DFT results

At the HSE06 level, Ba2GeO4 (P21/c, no. 14) (constrained to the Sr2GeO4 lattice) shows a calculated minimum direct band gap of 6.535 eV.
According to HSE06, CaSnSb2O8 (C2/m, no. 12) has a calculated minimum direct band gap of 2.479 eV.
At the LDA level, Ga4AlBP6 (P3m1, no. 156) shows an atomic volume of 18.6 Å³ per atom.
According to MACE-MPA-0 (machine-learned potential), VCu7Ge2 (I4/mmm) has an atomic volume of 14.4 Å³ per atom.